DFT results

Compound & Space group & System & Method & Remark & Magnetic moment [Bohr magnetons per atom] \\
\hline
gadolinium scandium zinc nitride GdSc2ZnN & P4/mmm, No. 123 & pressure: 5 GPa & DFT (PBEsol) & - & 1.48 \\
DyCuNiGe2 & I-4m2 & - & PBEsol+U+SOC & - & 1.00 \\
cadmium cobalt fluoride CdCoF5 & Immm, No. 71 & - & vdW-DF-cx & - & 0.50 \\
UPt2Sn intermetallic & P63/mmc, No. 194 & +1.6% isotropic strain within the (0001) plane & r2SCAN meta-GGA & doubtful: the cell isn't fully relaxed & 0.49 \\
langasite-type Sr3Fe3Si2NbO14 & - & uud spin arrangement & DD-RSH-CAM & - & 0.22 \\
MnSb4Se7 & C2/m & spins 120° spiral & LDA+U & - & 0.00 \\
VZnCd2Pb3 & C2/m & on the lattice of VZnCd2Ga3 & HSE12 & - & 0.37 \\
magnesium lanthanum chromium oxide MgLa2CrO6 & R-3, No. 148 & ε_biax = +1.6% in the (0001) plane, all other strains zero & r2SCAN meta-GGA & - & 0.20 \\
Mn1 O8 Sc2 Te1 & Cmmm, No. 65 & alternating spin-up and spin-down (001) planes & DFT (PBEsol) & - & 0.00 \\
ordered PdCoSi0.75Ge0.25 & Pm, No. 6 & - & r2SCAN meta-GGA & - & 0.37 \\
cobalt tin antimonide Co3Sn2Sb & P4/mmm, No. 123 & - & rSCAN & - & 0.57 \\
Ru2CoPt4Cu intermetallic & P4/mmm, No. 123 & ε_biax = -1.5% in the (001) plane, all other strains zero & r2SCAN meta-GGA & - & 0.71 \\
Ru4Fe2NiAl7 intermetallic & C2/m, No. 12 & - & HISS & - & 0.29 \\
NiCO5 & P1 & spins up-down-up-down & HSE06 hybrid DFT & - & 0.00 \\
magnesium manganese oxide Mg7MnO8 & P4/mmm, No. 123 & - & r2SCAN meta-GGA & - & 0.31 \\
lead iron tantalum oxide Pb2FeTaO6 & Pmm2, No. 25 & uniaxial [001] strain of -1% & HSE06 hybrid DFT & not the ground state & 0.50 \\